Calculated properties

Compound & Symmetry & Case & Theory & Near-Fermi-level density of states (DOS, window half-width ≈ 0.4 eV) [states/eV per atom] \\
\hline
Ru₅Cu₂Al₇ & P4/mmm, no. 123 & Ge substitutional on Al (GeAl) (site 2 of 4), doped with 14.3% germanium & GGA-PBE & 0.433 \\